Q: What does DFT-PBEsol give for L12 FePd<sub>3</sub> (at 2.5 GPa)?
A: The electronic density of states near the Fermi level (within about 0.2 eV) is 0.891 states/eV per atom, the spin polarisation of the electronic states near the Fermi level is -51.73 % and the maximum local spin moment is 3.310 μ_B.
In experiments on FePd3 (Cu3Au (L1_2) type, ordered, Pm-3m) at ambient pressure, the ordered moment is 3 μB (for Fe, extrapolated to 0 K, neutron diffraction and magnetization).

Q: What does DFT-HSE06 give for Hf<sub>2</sub>NbAl in Cmcm, no. 63 (-3% strain applied along the [001] axis)?
A: The electronic density of states near the Fermi level (within about 0.2 eV) is 0.627 states/eV per atom, the energy difference ΔE with respect to the unstrained lattice is 10.08 meV per atom and the uniaxial stress σ (positive in tension) is -5.028 GPa.